Simulation summary

## rocksalt ScP
DFT (r2SCAN) results
Bader partial charge averaged over Sc sites: 1.71 e
Bader partial charge averaged over P sites: -1.71 e

## Cu3CrS4 (I-42m)
DFT (r2SCAN) results
reflectance (λ = 450 nm): 43 %
reflectance (λ = 550 nm): 39 %
reflectance (λ = 633 nm): 30 %
reflectance (λ = 650 nm): 30 %

## YNi2Al5 (Immm)
DFT (r2SCAN) results
Drude plasma energy ħΩ_p: 5.08 eV
rms band velocity at the Fermi level: 7.51 ×10⁵ m/s
ρ0λ product: 14.9 ×10⁻¹⁶ Ω m²
smallest principal plasma frequency: 4.91 eV
largest principal plasma frequency: 5.25 eV
best-axis ρλ: 14.0 ×10⁻¹⁶ Ω m²

## LaMg2Cu2Sn2 (R-3m)
DFT (r2SCAN) results
Cu–Sn nearest-neighbor distance: 2.61 Å
Mg–Cu nearest-neighbor distance: 2.93 Å
La–Sn nearest-neighbor distance: 3.36 Å

## RbLi6NbO6 (R-3m)
DFT (r2SCAN) results
heat of formation: -2.32 eV per atom

## Sr6ZnAl (I4/mmm)
DFT (r2SCAN) results
cell volume per atom: 42.7 Å^3/atom

## C8H18N4O5 (C2)
r2SCAN+rVV10 results
H–O nearest-neighbor distance: 0.98 Å
H–N nearest-neighbor distance: 1.02 Å
C–H nearest-neighbor distance: 1.09 Å
C–O nearest-neighbor distance: 1.27 Å
C–N nearest-neighbor distance: 1.31 Å
O–N nearest-neighbor distance: 1.44 Å

## Bi2CuF11 (P-1)
r2SCAN+U results
absolute local spin moment on Cu including SOC: 0.78 Bohr magnetons